Y2Sc2InN5 (C2/m) by DFT (PBEsol) -> lattice constant a 10.99 Å, lattice constant b 3.318 Å, lattice constant c 8.052 Å, density 5.910 g/cm³, mean distance to the nearest neighbour 2.272 Å, β of the conventional cell 120.0 °
ferroelectric LiTaO3, Hf dopant on a Ta site (HfTa), 1-in-8 replacement by DFT (PBE) -> lattice constant a 5.206 Å, lattice constant c 14.00 Å, mean distance from the doped site to its 6 nearest neighbours 2.076 Å, change in volume per atom 1.040 %
wurtzite GaAs, S dopant on an As site (SAs), -1.2% biaxial strain in the (0001) plane, 1/36 doping by DFT (PBE) -> lattice constant a 4.001 Å, lattice constant c 6.682 Å, mean distance from the doped site to its 4 nearest neighbours 2.492 Å, change in volume per atom -0.213 %
NbWAlC (P63mc, no. 186), Cd dopant on an Al site (CdAl), 1-in-8 replacement by DFT (r2SCAN) -> lattice constant a 3.066 Å, lattice constant c 13.76 Å, mean distance from the doped site to its 12 nearest neighbours 2.979 Å, change in volume per atom 1.395 %